{"compound": "m-HfO2", "system": "Pd-on-Hf substitution, charge -1, spin 1/2, about C1 symmetry, nucleus: O with 2 Hf at 1.99 to 2.06 Å and 1 Pd at 2.22 Å, 2.22 Å from the atom with the most spin", "method": "DD-PBE0 on HSE06 geometries", "¹⁷O Fermi contact term [MHz]": -92.3, "anisotropic ¹⁷O hyperfine coupling constant b (A∥ = a + 2b) [MHz]": -20.9, "electric quadrupole interaction constant eQV_zz/h of O-17 [MHz]": -3.00, "local spin population from Voronoi analysis [electrons]": 0.131}